First-principles data

r²SCAN predicts that half-Heusler ScAuSn(1 0 0) has an electron work function of 3.87 eV.
r²SCAN predicts that orthorhombic Nb6O(1 0 3) in #70 has an electron work function of 4.44 eV.
PBEsol gives orthorhombic NbW2B(1 7 0) in #63 an electron work function of 4.75 eV.
r²SCAN gives the (001) surface of Ir6Pt2B8I in C2/m an electron work function of 4.96 eV.